Simulation summary

hexagonal Au3 Sc1 (space group P6_3/mmc), neutral Au-on-Sc antisite defect (AuSc), 24-site supercell, μ_Au at the Au-rich limit / AM05 (remark: doubtful: it includes the strain energy of another functional's geometry) / formation energy: 0.2 eV
In2GaAlP4 (space group R3m), neutral P-on-Ga antisite, 32-atom cell, from the pure elements / PBE / formation energy: 2.3 eV
monoclinic HfO2 (space group P2_1/c), neutral O vacancy defect (VO) (4-fold site), 24-site supercell, μ_O at the O-rich limit / MACE-MPA-0 (machine-learned potential) / formation energy: 6.5 eV
tetragonal Ir1 La1 Si3 (space group I4mm), neutral Si vacancy defect (VSi) (5-fold site), 45-atom supercell, referenced to the pure elements / optB88-vdW (remark: doubtful: it includes the strain energy of another functional's geometry) / formation energy: 1.9 eV
orthorhombic Gd1 Sc1 Si2 (space group Amm2), neutral Si vacancy defect (VSi) (site 2 of 2), 28-atom supercell, referenced to the pure elements / PBE / formation energy: 2.3 eV
GaAl3O6 (space group R3), neutral Al-on-Ga antisite, 40-atom cell, from the pure elements / SevenNet-0 (machine-learned potential) / formation energy: -2.9 eV
trigonal ordered W0.5Mo0.5SeTe (space group P3m1), neutral Te-on-Se antisite defect (TeSe) (next to 3 Mo), 24-atom supercell, referenced to the pure elements / LDA (remark: doubtful: it includes the strain energy of another functional's geometry) / formation energy: 0.6 eV
rhombohedral Al1 In1 Mg1 O4 (space group R3m), neutral Mg vacancy defect (VMg), 28-atom supercell, referenced to the pure elements / MACE-MPA-0 (machine-learned potential) / formation energy: 7.8 eV
ZnCd3S4 (space group P-43m), neutral S vacancy, 32-atom cell, from the pure elements / MACE-MPA-0 (machine-learned potential) / formation energy: 2.5 eV
nevskite (BiSe) (space group P-3m1), neutral Bi-on-Se antisite (site 3 of 3), 36-atom cell, Bi-rich / PBE+D3(BJ) (remark: doubtful) / formation energy: 0.2 eV
rhombohedral ordered Ga0.5Al1.5NAs (space group R3m), neutral Ga-on-As antisite defect (GaAs) (next to 4 Al), 32-atom supercell, referenced to the pure elements / MACE-MPA-0 (machine-learned potential) / formation energy: 1.2 eV
monoclinic Al2 Ga1 Li3 O6 (space group C2/m), neutral O vacancy defect (VO) (site 2 of 2), 48-atom supercell, referenced to the pure elements / MACE-MPA-0 (machine-learned potential) / formation energy: 6.6 eV
MnPtSb (space group F-43m), neutral Sb-on-Mn antisite, 24-atom cell, from the pure elements / PET-OMat-S (machine-learned potential) / formation energy: 0.7 eV
rhombohedral ordered In0.5Al1.5O3 (space group R3), neutral In-on-Al antisite defect (InAl) (site 2 of 3), 40-atom supercell, referenced to the pure elements / RPBE (remark: doubtful: it includes the strain energy of another functional's geometry) / formation energy: 5.0 eV
monoclinic C5 Hf1 Mo2 Ta2 (space group C2/m), neutral interstitial C (C_i), 30-atom supercell, referenced to the pure elements / RPBE (remark: doubtful: it includes the strain energy of another functional's geometry) / formation energy: 4.6 eV
monoclinic Bi1 Br1 I2 Sb2 (space group P2_1), neutral interstitial I (I_i), 36-atom supercell, referenced to the pure elements / optB88-vdW (remark: doubtful: it includes the strain energy of another functional's geometry) / formation energy: 0.7 eV